First-principles data

## Cs2PuBrCl5 (space group Cm)
r²SCAN results
magnetic moment: 0.44 μB/atom

## thortveitite-type Cd2V2O7
PET-OMAD-S (machine-learned potential) results
incompressibility: 91 GPa